First-principles data

We ran r²SCAN on HSE06 geometries on a boron–beryllium defect pair (B_N–Be_B) in h-boron nitride in P6₃/mmc (at the measured lattice, charge 0, spin 1/2, about Cs symmetry, nucleus: N with 3 B at 1.49 Å and 1 Be at 1.92 Å, 3.6 Å from the atom with the most spin) (remark: in a test radical the isotropic part was over 25% off the all-electron value) and found that its isotropic ¹⁴N hfcc is 2.82 MHz and its dipolar hyperfine coupling T of ¹⁴N (A∥ = A_iso + 2T) is 0.64 MHz. We ran r²SCAN on HSE06 geometries on a gallium–sulfur defect pair (Ga_Al–S_N) in 2H-aluminium nitride (charge 0, spin 1/2, about Cs symmetry, nucleus: N with 3 Al at 1.85 to 1.89 Å and 1 Ga at 1.96 Å, 1.96 Å from the atom with the most spin, mean of 2 alike) (remark: in a test radical the isotropic part was over 25% off the all-electron value) and found that its isotropic ¹⁴N hfcc is 51.3 MHz and its dipolar hyperfine coupling T of ¹⁴N (A∥ = A_iso + 2T) is 4.10 MHz.